Calculated properties

Crystal & Symmetry & Case & Functional & Result & experiment \\
\hline
AgLuMg4S6 & Fddd & temperature: 300 & Boltzmann equation in r²SCAN & lattice thermal conductivity (κxx + κyy + κzz)/3 at 300 K in r2SCAN 1.65 W m⁻¹ K⁻¹; minimum over directions of the lattice thermal conductivity κl at 300 K from r2SCAN Boltzmann transport 1.56 W m⁻¹ K⁻¹; max/min LTC anisotropy at 300 K (DFT-r2SCAN + BTE) 1.10; mean relative phonon linewidth at 300 K (r2SCAN) 4.4 % & - \\
BCLi & P6_3/mmc & temperature: 300 & Boltzmann equation in r²SCAN & lattice thermal conductivity (κxx + κyy + κzz)/3 at 300 K in r2SCAN 95.6 W m⁻¹ K⁻¹; minimum over directions of the lattice thermal conductivity κl at 300 K from r2SCAN Boltzmann transport 27.18 W m⁻¹ K⁻¹; max/min LTC anisotropy at 300 K (DFT-r2SCAN + BTE) 4.77; r2SCAN BTE mode-averaged phonon linewidth normalized by frequency at 300 K 0.70 %; relative coherence contribution to the lattice thermal conductivity at 300 K (BTE, r2SCAN) 0.39 % & - \\
CuAlTe2 & P-4m2 & temperature: 300 & Boltzmann equation in r²SCAN & lattice thermal conductivity (κxx + κyy + κzz)/3 at 300 K in r2SCAN 12.9 W m⁻¹ K⁻¹; minimum over directions of the lattice thermal conductivity κl at 300 K from r2SCAN Boltzmann transport 10.65 W m⁻¹ K⁻¹; max/min LTC anisotropy at 300 K (DFT-r2SCAN + BTE) 1.31; r2SCAN BTE mode-averaged phonon linewidth normalized by frequency at 300 K 0.93 %; relative coherence contribution to the lattice thermal conductivity at 300 K (BTE, r2SCAN) 0.24 % & CuAlTe2 (chalcopyrite, I-42d): thermal conductivity = 0.032 W/(cm K) \\
AlO3Sc & R3m & temperature: 300 & Boltzmann equation in r²SCAN & lattice thermal conductivity (κxx + κyy + κzz)/3 at 300 K in r2SCAN 21.4 W m⁻¹ K⁻¹; minimum over directions of the lattice thermal conductivity κl at 300 K from r2SCAN Boltzmann transport 18.57 W m⁻¹ K⁻¹; max/min LTC anisotropy at 300 K (DFT-r2SCAN + BTE) 1.22; r2SCAN BTE mode-averaged phonon linewidth normalized by frequency at 300 K 1.60 %; relative coherence contribution to the lattice thermal conductivity at 300 K (BTE, r2SCAN) 1.00 % & - \\